First-principles data

At the r2SCAN + SOC level, SrPS₄ (P1̄) shows a spin-splitting energy ΔE (VB) of 0.00 meV, a valence-band spin-splitting constant of 0.00 eV Å, a spin-orbit-induced spin splitting in the conduction band of 0.00 meV and a k-linear conduction-band spin-splitting coefficient of 0.00 eV Å.

According to r²SCAN, the Zr-Ni-Pt compound ZrNiPt₂ (P4/mmm) has a 4d-projected electron count per Zr site in the occupied bands of 3.0, a centroid of the occupied Zr 4d PDOS (EF = 0) of -4.34 eV, a 3d-projected electron count per Ni site in the occupied bands of 8.9, a centroid of the occupied Ni 3d PDOS (EF = 0) of -2.28 eV, a 5d-projected electron count per Pt site in the occupied bands of 8.9 and a centroid of the occupied Pt 5d PDOS (EF = 0) of -4.61 eV.

At the r2SCAN+rVV10 level, potassium calcium promethium bromide (KCaPmBr₆) (P3̄1c) (remark: 4f levels left out) shows an energy above the convex hull of 36 meV per atom and a D_calc of 3.59 g cm⁻³.

At the r2SCAN+rVV10 level, C₉H₁₀ClNO (P1̄) shows an electron effective mass m* of 5.30 m_e.

At the r²SCAN level, Ra₂AsI (R3̄m) shows a r2SCAN gap without SOC of 1.50 eV.

According to r²SCAN, the Ca-Rh-In compound CaRhIn₄ (Cmcm) has a Ca 3d partial density of states at the Fermi level per eV per Ca atom of 0.35, a Rh 4d partial density of states at the Fermi level per eV per Rh atom of 0.46, an In 5s partial density of states at the Fermi level per eV per In atom of 0.058 and an In 5p partial density of states at the Fermi level per eV per In atom of 0.34.

At the HSE06 level, rubidium cadmium fluoride (Rb₃CdF₆) (P2₁/c) shows a calculated min. direct gap of 0.52 eV.

At the r²SCAN level, barium strontium oxide (BaSrO₂) (P4/mmm) shows a VB1–VB2 splitting of 0.00 eV.

According to r²SCAN, the Y-Mg-Rh-Ga compound Y₃Mg₃Rh₂Ga (P6̄2m) has an interband contribution to ε2 at 3 eV of 12 and an interband contribution to ε2 at 5 eV of 5.1.

At the r2SCAN+rVV10 level, C₇H₇NO₃ (P1̄) shows an energy above the convex hull of 388 meV per atom, a cohesive energy (E_coh) of 4.84 eV per atom and a D_calc of 1.62 g cm⁻³.

According to r²SCAN, the Sr-Mg-Rh compound SrMgRh (I4/mmm) has a g(EF) of 0.45 per eV per atom.

At the r²SCAN level, scandium vanadium indium nitride (Sc₂VInN) (P4/mmm) shows an unscreened plasma energy of the conduction electrons of 2.43 eV, a lowest bulk plasmon energy of 14.23 eV, a solar absorptance of an opaque sample of 53 %, a luminous transmittance of a 10 nm thick film of 22 %, a width of the hyperbolic frequency range of 0.00 eV and an average interband ε₂ between 800 and 2500 nm of 19.

According to r2SCAN+rVV10, rubidium nickel platinum selenide (Rb₂NiPt₂Se₄) (Fmmm) has an EFG Vzz (Rb) of -3.61 ×10²¹ V/m², a η of the EFG at Rb of 0.03, a magnitude of the Rb quadrupole coupling constant of 11.6 MHz, a max. NQR freq. (Rb) of 5.82 MHz, an EFG Vzz (Ni) of -12.8 ×10²¹ V/m² and a η of the EFG at Ni of 0.30.

According to r2SCAN shifted to the HSE06 gap, indium gallium fluoride (InGaF₄) (C2/m) has a direct optical absorption onset E_onset at 1 μm⁻¹ of 3.84 eV, a calculated absorption onset relative to the band gap of 0.52 eV, a direct optical absorption onset E_onset at 10 μm⁻¹ of 3.97 eV, an α_dir(589 nm) of 0.00 per μm and a theoretical maximum power conversion efficiency of a 0.5 μm thick solar cell from direct absorption of 0.2 %.

At the r²SCAN level, lanthanum uranium oxide (La₂UO₆) (Immm) shows a r2SCAN gap without SOC of 2.03 eV.

At the r2SCAN+rVV10 level, lanthanum ruthenium telluride (La₃RuTe₂) (I4/mmm) shows an unscreened plasma energy of the conduction electrons of 2.82 eV, a minimum unscreened plasma energy over polarizations of 1.17 eV, a lowest bulk plasmon energy of 10.80 eV, a solar absorptance of an opaque sample of 64 %, a luminous transmittance of a 10 nm thick film of 49 % and a width of the hyperbolic frequency range of 0.16 eV.